First-principles data

Formula & Symmetry & System & Functional & Result & experimental value \\
\hline
CaMg2P2 & P-3m1 & (01-12) slab & r²SCAN+rVV10 & surface formation energy 1.0 J/m2 & - \\
Sr2CoRuO6 & C2/m & - & r²SCAN+U & mass density 5.98 g/cm^3; formation energy ΔE_cp relative to the most competing phases -4 meV per atom & - \\
Co2NbGa & Fm-3m & - & r²SCAN+DMFT at 600 K with a fixed double counting & spectral weight on magnetic ions normalised to the total at the poorer edge of the DMFT energy gap, assigned 0 if there is no gap or a broad band sets it 0.00 %; mean persistent Co moment (DMFT) 0.51 μB & - \\
Pb3Ti2O7 & I4/mmm & - & an optimally tuned hybrid (PBE-based, with a spin-orbit correction) & offset of the lowest direct gap above the band gap, calculated with the optimally tuned hybrid 0.27 eV & - \\
Sr2Cu(SeO3)2Cl2 & P21/c & - & DFT-r2SCAN & stabilization energy of the best altermagnetic state over the best non-altermagnetic state -11.9 meV per magnetic atom & - \\
PbPo & Fm-3m & - & DFT-r2SCAN & ΔE_f -0.4 eV atom⁻¹ & - \\
rhombohedral Th2Fe7 & - & - & DFT-r2SCAN & highest magnetic moment on any atom 2.72 μB; magnetization 1.26 T; magnitude of the spin polarisation of the Fermi-level density of states 43 %; ferromagnetic stabilization energy relative to the lowest competing magnetic order 71 meV per magnetic atom & Th2Fe7 (Ce2Ni7 type, P63/mmc): saturation moment per atom = 1.07 μB (0 K) \\
Rb2SiAs2 & Ibam & - & DFT-r2SCAN & net magnetic moment μ 0.0 μ_B/atom & - \\
Ba2InRuO6 & P-3m1 & - & DFT-HSE06 & computed E_g (direct) 2.65 eV & - \\
V2MoRu & Fm-3m & - & DFT-r2SCAN & mean atomic volume 14 Å³/atom & - \\
Sr2CeO4 (distrontium cerium oxide) & Pbam & gap: HSE06, wavelength: 589, thickness: 500 & r²SCAN+U & computed Kane parameter E_p for the transition across the lowest direct bandgap 0.00 eV & - \\
NdPtIn & P-62m & - & DFT-r2SCAN & mass density 10.91 g/cm^3; formation energy ΔE_cp relative to the most competing phases -69 meV per atom; DOS(E_F) 0.82 per eV per atom & - \\
La3Co2Ga3 & C2/m & - & DFT-PBEsol & mass density 7.37 g/cm^3; formation energy ΔE_cp relative to the most competing phases 9 meV per atom; DOS(E_F) 0.57 per eV per atom & - \\
Li7TaO6 & P1 & - & DFT-r2SCAN & modulus of elasticity in shear 65 GPa; Young's modulus 160 GPa & - \\
MoPd8 & I4/mmm & - & DFT-r2SCAN & net magnetic moment μ 0.0 μ_B/atom & - \\
Hf3SiO8 & P-43m & - & DFT-HSE06 & computed E_g 6.0 eV & - \\
MgHfO3 (magnesium hafnate) & R3c & - & DD-r²SCANH with spin-orbit coupling & computed E_g 8.1 eV & - \\
Ti8ON7 & Fm-3m & - & r²SCAN+DMFT at 600 K & spectral weight on magnetic ions normalised to the total at the poorer edge of the DMFT energy gap, assigned 0 if there is no gap or a broad band sets it 0.00 % & - \\
Ni2Mo3O8 & P63mc & - & r²SCAN+U & ΔE_f -1.7 eV atom⁻¹ & - \\
Sc2GeTe & R-3m & - & DFT-r2SCAN & computed E_g 0.0 eV & - \\
normal spinel magnesium aluminium oxide & - & - & r²SCAN+rVV10 & net magnetic moment μ 0.0 μ_B/atom & - \\
Pb2HfTiO6 & I4mm & - & DFT-r2SCAN & computed E_g 2.6 eV & - \\
CdAs2O6 (cadmium metaarsenate) & P-31m & (0001) slab & DFT-r2SCAN & surface formation energy 1.0 J/m2 & - \\
SrZnSnSe4 & Ama2 & - & DFT-HSE06 & computed E_g (direct) 2.70 eV & - \\